Formula, Space group, Case, Theory, Cleavage energy [J/m^2]
AsSeCl, C2/m, "two-dimensional crystal, 3-layer stack", rVV10, 0.35